Calculated properties

At the PBE level, tetragonal SrSn₂Pb in P4/mmm (remark: doubtful: the cell and its end members may not have kept one structure) shows a ΔH_mix relative to SrPb₃ (Pm3̄m) and SrSn₃ (Pm3̄m) of 4.878 meV atom⁻¹.